Calculated properties

With PET-OMat-S (machine-learned potential), we obtain for B20 MnSi (space group P213) (-0.75% biaxial strain in the (001) plane) an energy relative to the unstrained cell of 1.503 meV/atom and a mean in-plane stress, positive in tension of -2.778 GPa. With PBEsol, we obtain for Ca1 I6 La1 Na1 (space group #149) a calculated smallest direct gap of 2.987 eV. With r2SCAN, we obtain for O4 Ti1 W1 (space group #119) (+3% (001) biaxial strain) a density of states within about 0.2 eV of the Fermi level of 0.414 states/eV per atom, an energy relative to the unstrained cell of 38.74 meV/atom and a mean in-plane stress, positive in tension of 17.58 GPa. Calculations on α-LiAlO₂ (-1.2% (0001) biaxial strain) with LDA yield a mean electronic relative permittivity of 3.098, a long-wavelength refractive index (mean over directions) of 1.760 and a birefringence (extraordinary less ordinary index) of -0.046. Experiment gives unstrained LiAlO2 (phase not stated) a refractive index of 1.624 (at 589 nm, in the basal plane). Calculations on gamma-TiAl (space group #123) with r2SCAN yield a density of states within about 0.2 eV of the Fermi level of 0.784 states/eV per atom, a mean Fermi velocity of 4.142 10⁵ m/s and an energy relative to the P-6m2 structure of -179.3 meV/atom. Calculations on Hf1 O8 Ti2 W1 (space group #47) with PBE (remark: doubtful) yield a density of states within about 0.4 eV of the Fermi level of 0.449 states/eV per atom. With PBE, we obtain for Ge1 Hf1 O6 Zn2 (space group #146) a volume of 10.9 Å³/atom. Calculations on Fe1 Ge1 O6 Si1 (space group #3) with LDA yield a formation energy of -1.95 eV/atom. With LDA, we obtain for CuPt-ordered GaP₀.₅As₀.₅ a volume of 20.9 Å³/atom. Calculations on ordered AlP₀.₅As₀.₅ (space group #156) with PBEsol yield a calculated smallest direct gap of 1.871 eV. Calculations on Ba3 O9 Sn1 Zr2 (space group #123) with PBEsol yield a volume of 14.4 Å³/atom. With LDA+SOC, we obtain for Cu2 N1 P1 Pb1 (space group #123) a density of states within about 0.2 eV of the Fermi level of 0.660 states/eV per atom.